DFT results

Compound & System & Functional & Remark & Vertical level above valence band of monoclinic HfO2 (charge -1 to -2) [eV] & Relaxation energy after the vertical transition (charge -1 to -2) [eV] & Vertical level above valence band of monoclinic HfO2 (charge -2 to -1) [eV] & Relaxation energy after the vertical transition (charge -2 to -1) [eV] & Mass-weighted displacement ΔQ between the charge states (-1/-2) [amu^½ Å] \\
\hline
Mg on Hf's site near the interface of monoclinic HfO2(001) on amorphous SiO2 & 1.2 Å into the monoclinic HfO2 from interface 2, at a site bonded to 7 O & hybrid DFT (HSE06) & one site in one model; this method missed its lab check & 3.52 & 1.76 & 0.41 & 1.35 & 3.9 \\